Simulation summary

orthorhombic NaPdF3 (space group Pnma, No. 62) (temperature: 300) was studied in Boltzmann equation in r2SCAN, where its average phonon broadening relative to mode frequency at 300 K from the BTE with the r2SCAN functional equals 19.19 %.